We ran r2SCAN+rVV10 on LaYIn2Se4 (P2/m) and found that its mean Bader basin volume (La) is 21.9 Å³, its mean Bader basin volume (Y) is 15.6 Å³, its mean Bader basin volume (In) is 29.6 Å³ and its mean Bader basin volume (Se) is 35.1 Å³.
When LaYPdCu (F-43m, #216) is calculated with DFT-r2SCAN, the mean Bader basin volume (La) is 22.4 Å³, the mean Bader basin volume (Y) is 17.1 Å³, the mean Bader basin volume (Pd) is 28.8 Å³ and the mean Bader basin volume (Cu) is 23.6 Å³.
When Y3Cu4Au2 (C2/m) is calculated with DFT-r2SCAN, the mean Bader basin volume (Y) is 15.5 Å³, the mean Bader basin volume (Cu) is 18.4 Å³ and the mean Bader basin volume (Au) is 27.2 Å³.
When C12H20O5 (C2) is calculated with r2SCAN+rVV10, the mean Bader basin volume (C) is 7.9 Å³, the mean Bader basin volume (H) is 5.9 Å³ and the mean Bader basin volume (O) is 15.0 Å³.
When Ca4Zn3FeSi8O24 (P1, #1) is calculated with r2SCAN+U, the mean Bader basin volume (Ca) is 11.7 Å³, the mean Bader basin volume (Zn) is 8.5 Å³, the mean Bader basin volume (Fe) is 9.2 Å³, the mean Bader basin volume (Si) is 2.8 Å³ and the mean Bader basin volume (O) is 14.3 Å³.
When zirconium dibromide (P-1, #2) is calculated with r2SCAN+rVV10, the mean Bader basin volume (Zr) is 16.9 Å³ and the mean Bader basin volume (Br) is 32.9 Å³.
When TiNb3Ga4 (Pmn21, #31) is calculated with DFT-r2SCAN, the mean Bader basin volume (Ti) is 11.6 Å³, the mean Bader basin volume (Nb) is 16.5 Å³ and the mean Bader basin volume (Ga) is 17.1 Å³.
We ran DFT-r2SCAN on Bi2MgInO6 (R3, #146) and found that its mean Bader basin volume (Bi) is 17.4 Å³, its mean Bader basin volume (Mg) is 4.8 Å³, its mean Bader basin volume (In) is 11.9 Å³ and its mean Bader basin volume (O) is 13.9 Å³.
We ran DFT-r2SCAN on Sc6In2CO (Fm-3m, #225) and found that its mean Bader basin volume (Sc) is 12.1 Å³, its mean Bader basin volume (In) is 38.8 Å³, its mean Bader basin volume (C) is 17.3 Å³ and its mean Bader basin volume (O) is 12.9 Å³.
We ran DFT-r2SCAN on Hf5ZrC4 (C2/m, #12) and found that its mean Bader basin volume (Hf) is 16.2 Å³, its mean Bader basin volume (Zr) is 11.4 Å³ and its mean Bader basin volume (C) is 14.4 Å³.
We ran DFT-r2SCAN on Ag3ZrF7 (Cm, #8) and found that its mean Bader basin volume (Ag) is 18.8 Å³, its mean Bader basin volume (Zr) is 9.7 Å³ and its mean Bader basin volume (F) is 13.3 Å³.
We ran DFT-r2SCAN on Rb2CaSi4O10 (P-1, #2) and found that its mean Bader basin volume (Rb) is 27.3 Å³, its mean Bader basin volume (Ca) is 13.2 Å³, its mean Bader basin volume (Si) is 2.8 Å³ and its mean Bader basin volume (O) is 18.6 Å³.